DFT results

At the r²SCAN+rVV10 level, the reaction O-Ta(NMe2)3(OH)* + H2O → O-Ta(NMe2)2(OH)2* + HNMe2 (co-reactant's ligand exchange; following O-H* + Ta(NMe2)5 → O-Ta(NMe2)4* + HNMe2 and then O-Ta(NMe2)4* + H2O → O-Ta(NMe2)3(OH)* + HNMe2; the grafted Ta is bonded to one O of the surface) on (101) face of α-cristobalite (SiO$_2$) bearing 4.9 single silanols (≡Si–OH) per square nanometre (1.63 nm² cell) shows a TS bond length of the new Ta-O bond of 2.20 angstrom, a TS bond length of the new H-O bond of 1.72 angstrom, a TS bond length of the new H-N bond of 1.67 angstrom, an interatomic O-H distance at the TS for the shorter of two bonds that break of 0.99 angstrom, a transition-state O-H bond length, longer of the two bonds broken of 1.04 angstrom and a TS bond length of the scissile Ta-N bond of 2.11 angstrom.